{"formula": "bare Ag(111)", "case": "surface Ag atom (bonded to 9 Ag, and to Ti of the adsorbate; level with the adsorbate-free surface's top heavy atom; one of 2 alike) beside the adsorbed product of the step TiCl4 → TiCl3* + Cl*, coverage 0.87 per nm²", "xc": "RPBE ΔSCF on r2SCAN+rVV10 geometries", "remark": "its lab check passed, but had no case like this; the product may have lower forms", "Ag 3d5/2 BE (vs. E_F, one-point calibration to experiment) [eV]": 368.20, "Ag 3d5/2 CLS relative to the substrate component [eV]": -0.12}